Calculated properties

## RbLi₂H₃ (I4/mmm, no. 139)
DD-RSH-CAM+SOC results
theoretical band gap: 5.06 eV

## Sc₄HfTiIn₆ (I4/mmm, no. 139)
DFT (LDA) results
net spin moment: 0.01 μ_B/atom

## TiCoAl₅ (P4/mmm, no. 123)
DFT-PBEsol results
remark: without LO-TO splitting
maximum zone-center phonon frequency (no LO-TO splitting): 383 cm-1

## BaGeAs₂O₈ (C2/m, no. 12)
SevenNet-l3i5+D3(BJ) (machine-learned potential) results
enthalpy of formation: -1.75 eV/atom

## ZnAlSbTe (R3m, no. 160), -1% [11̄00] uniaxial strain
DFT (LDA) results
theoretical direct gap E_g,dir: 0.923 eV

## ZrV2C2 (R-3m)
SevenNet-0 (machine-learned potential) results
enthalpy of formation: -0.55 eV/atom

## InGeGaSe₃ (Fmm2, no. 42)
PET-MAD-S 1.6 (machine-learned potential) results
cell volume per atom: 23.1 A^3/atom

## HfTiFe10 (C2/m)
PET-OMat-S (machine-learned potential) results
v_t (polycrystal): 2.714 km/s
elastic Debye temperature θ_D: 391.2 K

## As₄Se₃ (R3̄m, no. 166)
vdW-DF3-opt1 results
remark: without LO-TO splitting
maximum zone-center phonon frequency (no LO-TO splitting): 262 cm-1

## Ag₂In₂SeS₃ (C2, no. 5), (001)-plane biaxial strain: +1%
DFT-HSE06 results
theoretical band gap: 1.37 eV

## NaZnSH (R-3m)
DFT-PBEsol results
ε_s: 9.3

## Lu₂Hf₂O₅Se₂ (I4/mmm, no. 139), constrained to the La₂Hf₂O₅Se₂ lattice
DFT-HSE06 results
theoretical band gap: 3.16 eV